{"compound": "(113)-oriented SrLa2Co2ThO8 surface", "space_group": "#125", "method": "r2SCAN", "surface energy per unit area [J/m2]": 0.8}
{"compound": "BeGeAs2", "space_group": "Pca21", "system": "(110) surface", "method": "r2SCAN", "surface energy per unit area [J/m2]": 0.9}
{"compound": "(111)-oriented ordered PtGe0.5Si0.5 surface", "space_group": "#11", "method": "r2SCAN", "surface energy per unit area [J/m2]": 1.2}
{"compound": "InAlP2", "space_group": "Pna21", "system": "(320) surface", "method": "r2SCAN+rVV10", "surface energy per unit area [J/m2]": 0.9}
{"compound": "(110)-oriented AgCd2AlS4 surface", "space_group": "#121", "method": "r2SCAN", "surface energy per unit area [J/m2]": 0.5}
{"compound": "(010)-oriented Ca2ScO3 surface", "space_group": "#71", "method": "r2SCAN", "surface energy per unit area [J/m2]": 0.7}
{"compound": "(0001)-oriented CsScO2 surface", "space_group": "#166", "method": "r2SCAN+rVV10", "remark": "may be polar", "surface energy per unit area [J/m2]": 2.2}
{"compound": "(51-1)-oriented Sn2Ta2O7 surface", "space_group": "#15", "method": "r2SCAN+rVV10", "surface energy per unit area [J/m2]": 0.9}
{"compound": "(0001)-oriented HgTiS2 surface", "space_group": "#166", "system": "another cut of the same face", "method": "r2SCAN", "remark": "perhaps lowered by a distortion", "surface energy per unit area [J/m2]": 0.2}
{"compound": "Ti12Si17As7", "space_group": "Amm2", "system": "(001) surface", "method": "r2SCAN", "surface energy per unit area [J/m2]": 0.9}
{"compound": "Ti3Hg2B4", "space_group": "P-3m1", "system": "(0001) surface", "method": "r2SCAN", "surface energy per unit area [J/m2]": 0.9}
{"compound": "(105)-oriented Lu2Pd surface", "space_group": "#139", "method": "r2SCAN+rVV10", "surface energy per unit area [J/m2]": 1.3}
{"compound": "(11-21)-oriented Ge3SiO surface", "space_group": "#143", "method": "r2SCAN", "remark": "may be polar", "surface energy per unit area [J/m2]": 1.3}
{"compound": "(010)-oriented Fe23B6 surface", "space_group": "#65", "method": "r2SCAN", "surface energy per unit area [J/m2]": 2.5}
{"compound": "TaOI3", "space_group": "P21/m", "system": "(101) surface", "method": "r2SCAN+rVV10", "surface energy per unit area [J/m2]": 0.1}
{"compound": "(010)-oriented Cr2VBO6 surface", "space_group": "#62", "method": "r2SCAN", "surface energy per unit area [J/m2]": 1.6}
{"compound": "(11-22)-oriented LiSrAl2N3 surface", "space_group": "#194", "method": "r2SCAN", "surface energy per unit area [J/m2]": 0.6}
{"compound": "(211)-oriented ScHfOs2 surface", "space_group": "#225", "method": "r2SCAN", "surface energy per unit area [J/m2]": 2.8}
{"compound": "(101)-oriented Na8GaAl4HSi6BO26F surface", "space_group": "#1", "method": "r2SCAN", "surface energy per unit area [J/m2]": 1.1}
{"compound": "Bi3InTe6", "space_group": "R3m", "system": "(11-20) surface", "method": "r2SCAN+rVV10", "surface energy per unit area [J/m2]": 0.5}
{"compound": "(010)-oriented Sc5Se6S2 surface", "space_group": "#4", "method": "r2SCAN", "surface energy per unit area [J/m2]": 0.3}
{"compound": "(111)-oriented Nb3I6F surface", "space_group": "#64", "method": "r2SCAN+rVV10", "surface energy per unit area [J/m2]": 0.2}
{"compound": "(02-21)-oriented NdSmAl2O6 surface", "space_group": "#155", "method": "r2SCAN", "surface energy per unit area [J/m2]": 1.7}
{"compound": "(111)-oriented YThSi2 surface", "space_group": "#51", "method": "r2SCAN", "surface energy per unit area [J/m2]": 1.1}